{"formula": "CaF2-type PtAl2", "xc": "PBEsol", "electronic DOS in a window of about ±0.2 eV centered on the Fermi energy [states/eV per atom]": 0.397, "Fermi velocity averaged over the Fermi surface [10⁵ m/s]": 9.864}
{"formula": "Hf1 Mn1 O6 Sr2", "sg": "P4/mmm", "case": "ε_biax = +1.2% in the (001) plane", "xc": "RPBE", "remark": "not the ground state", "magnetization M [Bohr magnetons per atom]": 0.30}
{"formula": "Ag1 Mo1", "sg": "Cmmm", "case": "+2.4% biaxial strain parallel to (010), zero out-of-plane strain", "xc": "PBE", "theoretical band gap Eg [eV]": 0.00}
{"formula": "Pb1 Si1 Sn2", "sg": "P-4m2", "xc": "LDA", "formation energy from the elements [eV atom⁻¹]": 0.20}
{"formula": "Br1 Cl5 Cs2 Sn2", "sg": "I4/mmm", "xc": "PBEsol", "CBM effective mass [m0]": 0.10}
{"formula": "Al1 N1 Zr3", "sg": "Pm-3m", "xc": "PBEsol", "D_calc [g/cm3]": 6.068, "average nearest-neighbor distance ⟨dNN⟩ [angstrom]": 2.391, "a-axis length [angstrom]": 4.416, "average nearest-neighbor distance at the 2-coordinate Zr site [angstrom]": 2.208}
{"formula": "LiCrSi2O6", "sg": "C2/c", "xc": "PBE+U", "formation energy from the elements [eV atom⁻¹]": -2.93}
{"formula": "Mg1 O2 Zn1", "sg": "R-3m", "case": "uniaxially strained by -3% along [0001]", "experimental value": "Mg0.5Zn0.5O (alloy): band gap 4.5 eV (film)", "xc": "GW (G0W0@PBE)", "theoretical band gap Eg [eV]": 4.71}
{"formula": "Br8 Ca5 Cl2", "sg": "P4/n", "xc": "PET-OMAD-S (machine-learned potential)", "volume per atom [A^3/atom]": 26.5}
{"formula": "α-WO3", "sg": "P4/nmm", "case": "ε_biax = +1.6% in the (001) plane", "xc": "PET-MAD-S 1.6 (machine-learned potential)", "remark": "without LO-TO splitting", "maximum zone-center phonon frequency (no LO-TO splitting) [cm^-1]": 965}
{"formula": "Ge4 Nb1 Ti1", "sg": "F222", "case": "at 20 GPa", "xc": "PBEsol", "volume per atom [A^3/atom]": 14.0}
{"formula": "D023 HfAl3", "case": "+2.25% biaxial strain parallel to (100), zero out-of-plane strain", "xc": "PET-MAD-S 1.6 (machine-learned potential)", "total energy per atom referenced to zero strain [meV/atom]": 12.58, "mean in-plane normal stress in the tension-positive convention [GPa]": 5.108}
{"formula": "SnGeSi2O8", "sg": "Immm", "case": "at 6 GPa", "xc": "rigid-ion Morse (force field)", "volume per atom [A^3/atom]": 9.3}
{"formula": "V4ZnPbC2", "sg": "P-6m2", "xc": "MACE-MPA-0 (machine-learned potential)", "remark": "without LO-TO splitting", "maximum zone-center phonon frequency (no LO-TO splitting) [cm^-1]": 546}
{"formula": "Co1 Fe4 Ni4 Pt1", "sg": "Pm", "xc": "MACE-MPA-0 (machine-learned potential)", "bulk elastic modulus [GPa]": 183}
{"formula": "Co4 F2 O9 Pb2", "sg": "C2/m", "xc": "PBE+U", "largest atomic spin magnetic moment [Bohr magnetons]": 2.520}
{"formula": "Cd2InSbO2", "sg": "I4/mmm", "case": "at 5 GPa", "xc": "PBEsol", "ΔV/V [%]": -5.040}
{"formula": "Bi2 Te3", "sg": "R-3m", "case": "ε_biax = +2.4% in the (0001) plane", "experimental value": "unstrained Bi2 Te3 (R-3m): band gap 0.15 eV (0 K)", "xc": "HSE06@PBE", "theoretical band gap Eg [eV]": 0.40}
{"formula": "I1 Mg2 P1", "sg": "P3m1", "xc": "PBEsol", "remark": "doubtful", "hole effective mass mh* harmonically averaged over directions [m0]": 0.443}
{"formula": "Cr1 Mo1 N2", "sg": "Pmm2", "case": "ε_biax = -1.5% in the (001) plane", "xc": "PBEsol", "a-axis length [angstrom]": 2.665, "b [angstrom]": 2.723, "lattice parameter c [angstrom]": 4.804, "D_calc [g/cm3]": 8.381, "average nearest-neighbor distance ⟨dNN⟩ [angstrom]": 2.057, "shortest N–neighbor distance in the first coordination shell [angstrom]": 2.038}
{"formula": "Ga3AlP2As2", "sg": "Cm", "xc": "PBE", "remark": "without LO-TO splitting", "maximum zone-center phonon frequency (no LO-TO splitting) [cm^-1]": 415}
{"formula": "Mg2 O6 Ti1 Zr1", "sg": "Fm-3m", "xc": "PBEsol", "formation energy from the elements [eV atom⁻¹]": -2.60}
{"formula": "Cd6 S5 Se1", "sg": "Cm", "xc": "MACE-MPA-0 (machine-learned potential)", "volume per atom [A^3/atom]": 26.9}
{"formula": "Hf1 O4 Si1", "sg": "Fmmm", "case": "ε_biax = +1.2% in the (100) plane", "xc": "LDA", "remark": "doubtful", "hole effective mass mh* harmonically averaged over directions [m0]": 1.633}